{"formula": "Fr2PtI6", "sg": "No. 225", "xc": "r²SCAN+rVV10", "energy of formation [eV per atom]": -0.95}
{"formula": "LaCoBN", "sg": "P4/nmm", "xc": "DFT (r2SCAN)", "energy of formation [eV per atom]": -0.97}
{"formula": "SrTm2S4", "sg": "No. 62", "xc": "DFT (r2SCAN)", "energy of formation [eV per atom]": -2.47}
{"formula": "BaZnSbH", "sg": "No. 156", "xc": "DFT (r2SCAN)", "energy of formation [eV per atom]": -0.82}
{"formula": "Li3Tb2YSe6", "sg": "C2/m", "xc": "DFT (r2SCAN)", "energy of formation [eV per atom]": -1.96}
{"formula": "Ta3PtN", "sg": "P21/m", "xc": "DFT (r2SCAN)", "energy of formation [eV per atom]": -0.80}
{"formula": "Ca4Pd4Ga3", "sg": "C2/c", "xc": "DFT (r2SCAN)", "energy of formation [eV per atom]": -0.79}
{"formula": "Ti6NbMn2", "sg": "No. 12", "xc": "DFT (r2SCAN)", "energy of formation [eV per atom]": -0.03}